DFT results

Compound	Space group	Method	Electric field gradient (EFG) Vzz at manganese nuclei [×10²¹ V/m²]	ηQ(Mn)	Absolute value of eQV_zz/h at the manganese nucleus [MHz]	Highest-frequency Mn NQR line [MHz]
cesium silver manganese chloride CsAgMn2Cl6	#15	r2SCAN+U+rVV10	3.07	0.97	24.5	6.52